DFT results

compound; method; remark; result
Hf3Rh5 on Ga2AsSb(110); r2SCAN with HSE06 band edges; this method failed its lab check; "electron barrier 0.12 eV; hole barrier 0.29 eV"
rhombohedral NiS (11-20)/orthorhombic MgSiN2 (010) interface; r2SCAN+rVV10 with HSE06 band edges; this method failed a lab check: a barrier's change between two metals on one substrate; "electron barrier 3.70 eV; hole barrier 1.89 eV"
ZrSiSe–monolayer BiOBr interface; r2SCAN+rVV10 with HSE06 band edges; this method failed a lab check: a barrier's change between two contacts, against spectra; electron barrier -0.037 eV
Pnma Ir2Si(100) on F-43m GaAs(100); r2SCAN+rVV10 with HSE06 band edges; this method failed a lab check: a barrier's change between two metals on one substrate; "electron barrier 0.81 eV; hole barrier 0.50 eV"